an adlayer of OH on Hf/N-terminated HfN(100), 1.03 nm² cell
functional: r²SCAN+rVV10//rev-vdW-DF2
remark: not checked against measurements; the program warned about an electronic state
adlayer formation energy per adsorbate at 1.0/nm², with gaseous H₂O and H₂ as reference states: -1.98 eV
adlayer formation energy per adsorbate at 3.9/nm², with gaseous H₂O and H₂ as reference states: -2.11 eV
adlayer formation energy per adsorbate at 5.8/nm², with gaseous H₂O and H₂ as reference states: -2.10 eV
adlayer formation energy per adsorbate at 7.8/nm², with gaseous H₂O and H₂ as reference states: -2.10 eV
adlayer formation energy per adsorbate at 9.7/nm², with gaseous H₂O and H₂ as reference states: -2.08 eV
adlayer formation energy per adsorbate at 11.7/nm², with gaseous H₂O and H₂ as reference states: -1.99 eV

an adlayer of Cp on Al/Co-terminated CoAl(110), 0.91 nm² cell
functional: optB88-vdW//rev-vdW-DF2
remark: not checked against measurements; at best metastable in rev-vdW-DF2; a forced packing, past saturation
adlayer formation energy per adsorbate at 5.5/nm², with gaseous CH₄ and H₂ as reference states: 5.97 eV

NH₂ adlayer on the Si-terminated IrSi(011) surface (axes b < a < c), supercell area of 1.57 nm²
functional: RPBE//rev-vdW-DF2
remark: not checked against measurements
adlayer formation energy per adsorbate at 0.6/nm², with gaseous NH₃ and H₂ as reference states: -0.58 eV
adlayer formation energy per adsorbate at 2.5/nm², with gaseous NH₃ and H₂ as reference states: -0.49 eV
adlayer formation energy per adsorbate at 5.1/nm², with gaseous NH₃ and H₂ as reference states: -0.48 eV

silicon adlayer on silicon-terminated Mo₅Si₃(110), supercell area of 1.01 nm²
functional: rev-vdW-DF2
remark: not checked against measurements
adlayer formation energy per adsorbate at 1.0/nm², with gaseous SiH₄ and H₂ as reference states: -0.01 eV
adlayer formation energy per adsorbate at 4.0/nm², with gaseous SiH₄ and H₂ as reference states: -0.35 eV
adlayer formation energy per adsorbate at 6.0/nm², with gaseous SiH₄ and H₂ as reference states: -0.36 eV
adlayer formation energy per adsorbate at 8.0/nm², with gaseous SiH₄ and H₂ as reference states: -0.30 eV
adlayer formation energy per adsorbate at 11.9/nm², with gaseous SiH₄ and H₂ as reference states: -0.24 eV
adlayer formation energy per adsorbate at 13.9/nm², with gaseous SiH₄ and H₂ as reference states: -0.20 eV

an adlayer of CN on Ni/Si-terminated NiSi(111), 1.16 nm² cell
functional: optB88-vdW//rev-vdW-DF2
remark: not checked against measurements; the surface itself rearranges; at best metastable in rev-vdW-DF2
average formation energy ΔE_form per adsorbed species at 13.8 adsorbates/nm², with gaseous CH₄, NH₃ and H₂ as references: 3.11 eV

layer of atomic nitrogen adsorbed on the silicon-terminated (101̄1) face of hexagonal MoSi₂, supercell area of 1.07 nm²
functional: optB88-vdW//rev-vdW-DF2
remark: not checked against measurements; lies above a mixture of thinner and denser layers in rev-vdW-DF2
E_form per adsorbate (mean, 3.7 nm⁻², N₂(g) reference): -0.74 eV

self-adsorbed atomic Ru on Ru(0001), supercell area of 1.02 nm²
functional: rev-vdW-DF2
remark: not checked against measurements
E_form per adsorbate (mean, 1.0 nm⁻², μ_Ru = bulk Ru): 1.34 eV
E_form per adsorbate (mean, 15.7 nm⁻², μ_Ru = bulk Ru): 0.01 eV

cyclopentadienyl on the Ni(111) surface, supercell area of 1.32 nm²
functional: optB88-vdW//rev-vdW-DF2
remark: not checked against measurements
adlayer formation energy per adsorbate at 0.8/nm², with gaseous CH₄ and H₂ as reference states: 4.22 eV
adlayer formation energy per adsorbate at 1.5/nm², with gaseous CH₄ and H₂ as reference states: 4.29 eV
adlayer formation energy per adsorbate at 2.3/nm², with gaseous CH₄ and H₂ as reference states: 4.34 eV
adlayer formation energy per adsorbate at 3.0/nm², with gaseous CH₄ and H₂ as reference states: 4.46 eV

an adlayer of CH2CHCH2 on Mo(321), 1.11 nm² cell
functional: optB88-vdW//rev-vdW-DF2
adlayer formation energy per adsorbate at 6.3/nm², with gaseous CH₄ and H₂ as reference states: 2.36 eV
adlayer formation energy per adsorbate at 7.2/nm², with gaseous CH₄ and H₂ as reference states: 2.54 eV

adlayer of RuCp on Ru/Si-terminated CsCl-type RuSi(110), supercell area of 1.7 nm²
functional: optB88-vdW//rev-vdW-DF2
remark: not checked against measurements; a forced packing, past saturation
integral formation energy per adsorbate at 4.7 nm⁻², Ru(s)/CH₄(g)/H₂(g) references: 6.00 eV

adlayer of SiH on the Si-terminated (011) surface of MnP-type RhSi (lattice parameters b < a < c), supercell area of 1.58 nm²
functional: RPBE//rev-vdW-DF2
remark: not checked against measurements; at best metastable in rev-vdW-DF2
adlayer formation energy per adsorbate at 13.9/nm², with gaseous SiH₄ and H₂ as reference states: 0.10 eV

N(CH₃)₂-covered Si-terminated CoSi₂(111), supercell area of 1.12 nm²
functional: r²SCAN+rVV10//rev-vdW-DF2
remark: not checked against measurements; the surface itself rearranges; at best metastable in rev-vdW-DF2; a forced packing, past saturation
average formation energy ΔE_form per adsorbed species at 7.2 adsorbates/nm², with gaseous CH₄, NH₃ and H₂ as references: 2.63 eV

C₂H₅-covered Al-terminated RuAl(100), supercell area of 1.07 nm²
functional: optB88-vdW//rev-vdW-DF2
remark: not checked against measurements; a forced packing, past saturation
adlayer formation energy per adsorbate at 10.2/nm², with gaseous CH₄ and H₂ as reference states: 1.84 eV
adlayer formation energy per adsorbate at 11.2/nm², with gaseous CH₄ and H₂ as reference states: 2.23 eV

adlayer of atomic Sc on Sc/Si-terminated ScSi(010) (axes c < a < b), supercell area of 1.16 nm²
functional: optB88-vdW//rev-vdW-DF2
remark: not checked against measurements; at best metastable in rev-vdW-DF2; the program warned about an electronic state
E_form per adsorbate (mean, 12.0 nm⁻², μ_Sc = bulk Sc): 0.23 eV

adlayer of MeCp on Al/Sc-terminated Al3Sc(111), supercell area of 2.03 nm²
functional: RPBE//rev-vdW-DF2
remark: not checked against measurements
adlayer formation energy per adsorbate at 0.5/nm², with gaseous CH₄ and H₂ as reference states: 6.65 eV
adlayer formation energy per adsorbate at 1.0/nm², with gaseous CH₄ and H₂ as reference states: 6.72 eV
adlayer formation energy per adsorbate at 1.5/nm², with gaseous CH₄ and H₂ as reference states: 6.78 eV
adlayer formation energy per adsorbate at 2.0/nm², with gaseous CH₄ and H₂ as reference states: 6.88 eV

SiH-covered Si-terminated NiSi₂(111), supercell area of 1.15 nm²
functional: rev-vdW-DF2
remark: not checked against measurements; at best metastable in rev-vdW-DF2
adlayer formation energy per adsorbate at 11.3/nm², with gaseous SiH₄ and H₂ as reference states: -0.17 eV